Calculated properties

the aqueous cleavage of the Si-C bond of Si(OH)2F-CH2SiH3 (a cluster model of SiC or SiCO) by HF with H3O⁺ (reactants plus 3 explicit H2O, preformed etchant complex conc. 1 M, associative mechanism) was studied in r2SCAN-D4/SMD//B3LYP-D4 (remark: this method missed its lab check; the change with temperature is unreliable), where its lg(k/s⁻¹) per bond from Eyring theory at 80 °C and c(preassociated etchant) = 1 mol/L equals -9.2.

Within PBE0-D3(BJ)/SMD//B3LYP-D4, the reaction of the F⁻ anion with Ge(OH)₃–OGe(OH)₃ (model compound for GeO₂) that cleaves the Ge–O linkage in water (1 extra explicit H2O, etchant concentration 1 mol/L, stepwise via adduct) (remark: this method missed its lab check; the change with temperature is unreliable; with so few waters the barrier may be far off) is found to have a log10 of the Eyring rate constant per bond (s⁻¹) at 80 °C and 1 M etchant of 4.8.

the aqueous cleavage of the Si-Si bond of SiHF-Si on an edge of a ten-atom cage cut from silicon and capped with H, as on a (100) face (a cluster model of silicon) by NH2O⁻ (3 further explicit waters, etchant at 1 mol/L, associative path) was studied in LC-ωPBE-D3(BJ)/SMD//B3LYP-D4 (remark: this method missed its lab check; the change with temperature is unreliable; another path, with a much lower barrier, may be taken instead), where its log10 of the Eyring rate constant per bond (s⁻¹) at 80 °C and 1 M etchant equals 4.2.

Within ωB97M-V/C-PCM//B3LYP-D4, the wet-etch step in which aqueous OH⁻ breaks the In-O bond of the In₂O₃ cluster model InF₂(H₂O)-OIn(OH)₂(H₂O) (hydrolytic pathway, 1 M etchant, 3 added explicit waters) (remark: this method missed its lab check; the change with temperature is unreliable; the metal has fewer neighbors than in many solids, so may react far more easily than its film; the metal may hold too few waters; ωB97M-V's barriers on metals are below measured ones; forms with a further bridge, which can be much lower, were left out) is found to have a log10 of the Eyring rate constant per bond (s⁻¹) at 80 °C and 1 M etchant of 6.8.

the splitting of Si(CH₃)₃-NHSiH₃ (model cluster for SiCN) at its Si–N bond by aqueous HF with two etchant molecules taking part (reactants plus 3 explicit H2O, preformed etchant complex conc. 1 M, associative mechanism) was studied in r2SCAN-D4/SMD//B3LYP-D4 (remark: this method missed its lab check; the change with temperature is unreliable; ωB97M-V's Si-N barriers are far below those from measured etch rates), where its lg(k/s⁻¹) per bond from Eyring theory at 80 °C and c(preassociated etchant) = 1 mol/L equals 6.0.

Within r2SCAN-D4/SMD//B3LYP-D4, the aqueous cleavage of the In-O bond of In(OH)2(H2O)-OSn(OH)3 (a cluster model of an oxide of In, Ga, Zn or Sn, such as IGZO or ITO) by F⁻ (3 additional explicit water molecules, 1 M etchant, pathway in which the metal first binds the incoming group) (remark: this method missed its lab check; the change with temperature is unreliable; the metal has fewer neighbors than in many solids, so may react far more easily than its film; the metal may hold too few waters; ωB97M-V's barriers on metals are below measured ones; forms with a further bridge, which can be much lower, were left out) is found to have a log10 of the Eyring rate constant per bond (s⁻¹) at 80 °C and 1 M etchant of 7.0.

Within PBE0-D3(BJ)/SMD//B3LYP-D4, the scission of the Si-N bond of SiF₃-NHSiH₃ (a Si3N4 model cluster) by OH⁻ in aqueous solution (no additional explicit H2O molecules, 1 mol/L etchant, associative route) (remark: this method missed its lab check; the change with temperature is unreliable; with so few waters the barrier may be far off; ωB97M-V's Si-N barriers are far below those from measured etch rates) is found to have a log10 of the Eyring rate constant per bond (s⁻¹) at 80 °C and 1 M etchant of -3.0.

the aqueous oxidation of the Ge-Si bond of GeH(OH)2-SiH3 (a cluster model of SiGe) by H2O2 with NH3 (3 further explicit waters, etchant at 1 mol/L, its parts already together, multistep oxidation) was studied in LC-ωPBE-D3(BJ)/SMD//B3LYP-D4 (remark: this method missed its lab check; the change with temperature is unreliable; ωB97M-V's barriers for Ge and SiGe are far above those from measured etch rates), where its lg(k/s⁻¹) per bond from Eyring theory at 80 °C and c(preassociated etchant) = 1 mol/L equals -0.9.

the Ge(GeH₃)(OH)₂-GeH₃ + HF reaction in water (Ge-Ge cleavage, Ge cluster model) (no explicit water beyond the model, etchant concentration 1 mol·L⁻¹, direct mechanism, no adduct formed) was studied in ωB97M-V/C-PCM//B3LYP-D4 (remark: this method missed its lab check; the change with temperature is unreliable; ωB97M-V's barriers for Ge and SiGe are far above those from measured etch rates), where its log10 of the Eyring rate constant per bond (s⁻¹) at 80 °C and 1 M etchant equals -15.2.

Within ωB97M-V/C-PCM//B3LYP-D4, the oxidative attack of HO₂⁻ on the Si–Si bond of the Si(OH)₃–SiH(SiH₃)₂ cluster model of Si in water (explicit solvation by 3 extra waters, 1 molar etchant, oxidation in more than one elementary step) (remark: this method missed its lab check; the change with temperature is unreliable) is found to have a log10 of the Eyring rate constant per bond (s⁻¹) at 80 °C and 1 M etchant of 7.6.

the aqueous cleavage of the Ga-As bond of Ga(OH)2(H2O)-AsH2 (a cluster model of GaAs) by water (3 further explicit waters, in pure water, hydrolysis) was studied in DLPNO-CCSD(T)/CBS//B3LYP-D4 plus ωB97M-V/SMD solvation (remark: this method missed its lab check; the metal has fewer neighbors than in many solids, so may react far more easily than its film; the metal may hold too few waters; ωB97M-V's barriers on metals are below measured ones), where its base-10 logarithm of the per-bond Eyring rate (s⁻¹) in neat water at 25 °C equals -2.4.

Within ωB97M-V/C-PCM//B3LYP-D4, the Ge–Si oxidation reaction between ClO⁻ and the GeH(SiH₃)(OH)–SiH₃ molecular cluster model of SiGe in aqueous solution (explicit solvation by 3 extra waters, 1 molar etchant, oxidation in more than one elementary step) (remark: this method missed its lab check; the change with temperature is unreliable; only the oxidant's O transfer was searched, and its Cl transfer may be much faster; ωB97M-V's barriers for Ge and SiGe are far above those from measured etch rates) is found to have a log10 of the Eyring rate constant per bond (s⁻¹) at 80 °C and 1 M etchant of 5.7.

the aqueous cleavage of the Si-Si bond of Si(OH)F-Si on an edge of a ten-atom silicon cage capped with H, as on a (100) face (a cluster model of silicon), by water (helped by H₃PO₄) (3 added explicit waters, c(etchant) = 1 mol/L, along the associative path) was studied in PBE0-D3(BJ)/SMD//B3LYP-D4 (remark: this method missed its lab check; the change with temperature is unreliable), where its log10 of the Eyring rate constant per bond (s⁻¹) at 80 °C and 1 M etchant equals -1.4 and its log10 of the Eyring rate constant per bond (s⁻¹) at 160 °C and 1 M etchant equals -0.7.

HF₂⁻(aq) with NH₄⁺(aq) cleaving the Si-Si bond of SiH₂-Si on an edge of a ten-atom silicon cluster capped with H modelling a (100) surface (reactants plus 3 explicit H2O, preformed etchant complex conc. 1 M, associative mechanism) was studied in PBE0-D3(BJ)/SMD//B3LYP-D4 (remark: this method missed its lab check; the change with temperature is unreliable; rough, as its top isn't a saddle; B3LYP-D4 and ωB97M-V disagree, so the saddle may be misplaced), where its lg(k/s⁻¹) per bond from Eyring theory at 80 °C and c(preassociated etchant) = 1 mol/L equals -5.3.

Within PBE0-D3(BJ)/SMD//B3LYP-D4, the oxidation of the Si-Si bond in the silicon cluster model Si(SiH₃)F₂-SiH₃ by H₂O₂ in aqueous solution (explicit solvation by 6 extra waters, 1 molar etchant, oxidation in more than one elementary step) (remark: this method missed its lab check; the change with temperature is unreliable) is found to have a log10 of the Eyring rate constant per bond (s⁻¹) at 80 °C and 1 M etchant of 3.9.

Within r2SCAN-D4/SMD//B3LYP-D4, aqueous Ti-O scission with H₂O₂ as the etching species (no O-O cleavage, Ti(OH)F₂-OTi(OH)₃ cluster for TiO₂) (3 additional explicit water molecules, 1 M etchant, pathway in which the metal first binds the incoming group) (remark: this method missed its lab check; the change with temperature is unreliable; the metal has fewer neighbors than in many solids, so may react far more easily than its film; the metal may hold too few waters; ωB97M-V's barriers on metals are below measured ones; forms with a further bridge, which can be much lower, were left out) is found to have a log10 of the Eyring rate constant per bond (s⁻¹) at 80 °C and 1 M etchant of 6.7.